Simulation summary

At the HSE06 on r2SCAN geometries level, Ni interstitial at the P-core 30° Shockley partial dislocation in InP (indium monophosphide) [F-43m] (Burgers vector 1/6⟨112⟩, line along ⟨110⟩, glide plane (111), core structure: glide set, with its core atoms paired along the line, one defect per 16.7 Å of line) (remark: not checked against measurements) shows a most stable charge state at the dislocation core with the Fermi level at mid-gap of -1 e, a lowest-formation-energy charge state in the bulk crystal, EF at midgap of 1 e and a Fermi level above the bulk VBM at which the defect in the bulk changes between charge states +1 and 0 of 1.09 eV.
At the r2SCAN+rVV10 on r2SCAN geometries level, indium interstitial in amorphous La2O3 (EF at midgap) (remark: not checked against measurements; a learned potential made the glass) shows a thermodynamically stable charge state of 1 e.
According to r²SCAN, aluminum interstitial in amorphous GeSe (EF at midgap) (remark: not checked against measurements; a learned potential made the glass) has a thermodynamically stable charge state of 1 e.
According to HSE06 on r2SCAN geometries, tellurium replacing arsenic at the gallium core of the Lomer edge dislocation in GaAs (gallium monoarsenide) [F-43m] (Burgers vector 1/2⟨110⟩, line along ⟨110⟩, glide plane (001), core structure: 5/7 ring, one defect per 16.0 Å of line) (remark: not checked against measurements; the crystal between the cell's cores is strongly sheared) has a most stable charge state at the dislocation core with the Fermi level 47% of the way up the gap of 1 e and a stable q (bulk site, EF 47% of the way from VBM to CBM) of 1 e.
According to r²SCAN, gallium interstitial in amorphous Ta2O5 (EF at midgap) (remark: not checked against measurements; a learned potential made the glass) has a thermodynamically stable charge state of 3 e.
According to DD-PBE0 on r2SCAN geometries, an isolated Rh atom dissolved in a-SiOₓ of composition x = 1.75 (EF at midgap) (remark: not checked against measurements; the glass is a bond-switching model) has a thermodynamically stable charge state of 0.00 e.
According to HSE06 on r2SCAN geometries, Co substituting for Al at a c-type threading screw dislocation (TSD) in AlN (aluminium nitride) [P6_3mc] (screw dislocation, b = [0001], line parallel to b, lowest-energy core configuration found, 1 defect per 10.0 Å of dislocation length) (remark: not checked against measurements) has a most stable charge state at the dislocation core with the Fermi level at mid-gap of -1 e, a lowest-formation-energy charge state in the bulk crystal, EF at midgap of -1 e, a charge transition level ε(0/-1) at the dislocation core, relative to the bulk VBM of 2.68 eV, a charge transition level ε(-1/-2) at the dislocation core, relative to the bulk VBM of 3.67 eV, a Fermi level above the bulk VBM at which the defect in the bulk changes between charge states +1 and 0 of 0.56 eV and a Fermi level above the bulk VBM at which the defect in the bulk changes between charge states 0 and -1 of 2.11 eV.
According to PBEsol on r2SCAN geometries, nickel interstitial in amorphous Zr2Al2O7 (EF at midgap) (remark: not checked against measurements; a learned potential made the glass) has a thermodynamically stable charge state of 1 e.
According to r2SCAN+rVV10 on r2SCAN geometries, nickel interstitial in amorphous WO3 (EF at midgap) (remark: not checked against measurements; a learned potential made the glass) has a thermodynamically stable charge state of 2 e.
According to r²SCAN, Ag interstitial in amorphous SiBCN with an H content of 8% (EF at midgap) (remark: not checked against measurements; the glass is a bond-switching model; no lower charge was tried; the guest binds to a flaw of the glass in some cells) has a thermodynamically stable charge state of -1 e.
According to DD-PBE0 on r2SCAN geometries, a single Y interstitial in H-free a-SiOC containing 9% C (EF at midgap) (remark: not checked against measurements; the glass is a bond-switching model) has a thermodynamically stable charge state of 1 e.
At the HSE06 on r2SCAN geometries level, lanthanum interstitial in amorphous Ta3N5 (EF at midgap) (remark: not checked against measurements; a learned potential made the glass) shows a thermodynamically stable charge state of 3 e.
At the PBEsol on r2SCAN geometries level, calcium interstitial in amorphous Ta3N5 (EF at midgap) (remark: not checked against measurements; a learned potential made the glass) shows a thermodynamically stable charge state of 2 e.
At the HSE06 on r2SCAN geometries level, cobalt interstitial in amorphous ZrSiO4 (EF at midgap) (remark: not checked against measurements; a learned potential made the glass) shows a thermodynamically stable charge state of 2 e.
At the HSE06 on r2SCAN geometries level, N_As at the B core of the 90° Shockley partial dislocation in BAs (boron monoarsenide) [F-43m] (Burgers vector 1/6⟨112⟩, line along ⟨110⟩, glide plane (111), core structure: glide set, with the double-period reconstruction, one defect per 13.5 Å of line) (remark: not checked against measurements) shows a most stable charge state at the dislocation core with the Fermi level at mid-gap of 0.00 e, a lowest-formation-energy charge state in the bulk crystal, EF at midgap of 0.00 e and a charge transition level ε(+1/0) at the dislocation core, relative to the bulk VBM of 0.17 eV.
At the HSE06 on r2SCAN geometries level, B on an interstitial site at the Shockley partial with a 90° angle between Burgers vector and dislocation line in Ge (germanium) [Fd-3m] (Burgers vector 1/6⟨112⟩, line along ⟨110⟩, glide plane (111), core structure: glide set, with the double-period reconstruction, one defect per 16.1 Å of line) (remark: not checked against measurements; an electronic state is unsure) shows a most stable charge state at the dislocation core with the Fermi level at mid-gap of -1 e, a lowest-formation-energy charge state in the bulk crystal, EF at midgap of 1 e, a charge transition level ε(0/-1) at the dislocation core, relative to the bulk VBM of 0.19 eV and a Fermi level above the bulk VBM at which the defect in the bulk changes between charge states +1 and -1 of 0.51 eV.
At the r²SCAN level, cobalt interstitial in amorphous Na2Si2O5 (EF at midgap) (remark: not checked against measurements; a learned potential made the glass) shows a thermodynamically stable charge state of 2 e.
According to PBEsol on r2SCAN geometries, an additional Pt atom in F-doped silica glass (SiOF) with 7% F (EF at midgap) (remark: not checked against measurements; the glass is a bond-switching model) has a thermodynamically stable charge state of 0.00 e.
According to r2SCAN+rVV10 on r2SCAN geometries, an extra W atom in amorphous SiO2 (Fermi level at mid-gap) (remark: not checked against measurements; a learned potential made the glass; no lower charge was tried) has a thermodynamically stable charge state of 1 e.
According to r²SCAN, one Rh interstitial in carbon-doped oxide (SiCOH) with a methyl-to-Si ratio of 1/3 (EF at midgap) (remark: not checked against measurements; the glass is a bond-switching model) has a thermodynamically stable charge state of 0.00 e.
According to HSE06 on r2SCAN geometries, a single Co interstitial in H-free a-SiOC containing 9% C (EF at midgap) (remark: not checked against measurements; the glass is a bond-switching model) has a thermodynamically stable charge state of 0.00 e.
At the PBEsol on r2SCAN geometries level, a single Sr impurity in phosphosilicate glass at 1 P : 8 Si (EF at midgap) (remark: not checked against measurements; the glass is a bond-switching model) shows a thermodynamically stable charge state of 2 e.
According to HSE06 on r2SCAN geometries, an added Sc atom in hydrogenated amorphous silicon carbide with 42% H (SiC:H) (EF at midgap) (remark: not checked against measurements; the glass is a bond-switching model; no lower charge was tried; charge or spin leaves the guest in some cells) has a thermodynamically stable charge state of 0.00 e.
According to HSE06 on r2SCAN geometries, calcium interstitial in amorphous HfO2 (EF at midgap) (remark: not checked against measurements; a learned potential made the glass) has a thermodynamically stable charge state of 2 e.